Computed values

formula; space group; system; experiment; functional; remark; result
GaAlN2; Pmn21; (100) surface, 9.5 Å film; -; GGA-PBEsol; -; ionization potential 5.93 eV
monoclinic TaMoS4; C2/m; 2D sheet, 2 monolayers; -; rev-vdW-DF2; -; density of states N(E) averaged over approximately E_F ± 0.2 eV 0.451 states/eV per atom
rhombohedral Sb2Se2Te; R-3m; 2D sheet, 3 monolayers; -; HSE03; -; computed lowest direct band-gap energy E_dir 0.524 eV
(0 1 0)-oriented monoclinic ZrTi5N6 surface; C2/m; 4.6 Å thick film; -; MACE-MPA-0 (machine-learned potential); -; specific surface energy 2.82 J/m^2
(11-20)-oriented rhombohedral ZrTaCN surface; R3m; 9.6 Å thick film; -; GGA-PBE; -; density of states N(E) averaged over approximately E_F ± 0.2 eV 0.299 states/eV per atom
GeSiC2; P3m1; neutral Si-on-Ge antisite (site 1 of 2), under -1% of biaxial strain in the (0001) plane, 32-atom cell, from the pure elements; -; MACE-MPA-0 (machine-learned potential); -; formation energy -1.48 eV
zinc-blende AlP; F-43m; (110) surface, 5.8 Å film; bulk AlP (sphalerite, F-43m): band gap = 2.5 eV (298 K); PBE+D3(BJ); -; computed electronic band gap 0.43 eV
monoclinic CoPAs2Cl2; C2; 2D sheet, 1 ML; -; DFT-LDA; -; work function φ 4.85 eV
monoclinic In2B2N2AsP; Pm; -; -; GGA-PBEsol; -; "D_calc 5.615 g/cm³; mean NN distance 1.822 Å; mean nearest-neighbour (NN) distance of phosphorus for a coordination number of 3 2.047 Å; mean nearest-neighbour (NN) distance of arsenic for a coordination number of 3 2.143 Å"
tetragonal SnP; I4mm; -; -; RPBE; -; "density of states N(E) averaged over approximately E_F ± 0.2 eV 0.270 states/eV per atom; ⟨v_F⟩ 12.60 10⁵ m/s"
tetragonal HfSi5N8; I-4; neutral vacant N site (next to 3 Si), relative to the pure elements, supercell of 28 atoms; -; revTPSS; doubtful: it includes the strain energy of another functional's geometry; formation energy 4.74 eV
cubic CuNi2O4; Fd-3m; -; -; GGA-PBE; -; atomic volume 9.9 Å3/atom
(10-10)-oriented trigonal YSc2N3 surface; P-3m1; 8.5 Å thick film; -; GGA-PBEsol; -; specific surface energy 3.14 J/m^2
monoclinic ordered Hf0.75Zr0.25N; Cm; -; -; GGA-PBE; -; density of states N(E) averaged over approximately E_F ± 0.4 eV 0.256 states/eV per atom
ZnCl2; R-3m; sheet, 1 layer; -; GLLB-SC; -; computed electronic band gap 7.19 eV
trigonal VMoN2; P-3m1; Ti on the Mo site (site 2 of 2), 1/8 substitution; -; GGA-PBE; -; density of states N(E) averaged over approximately E_F ± 0.4 eV 0.447 states/eV per atom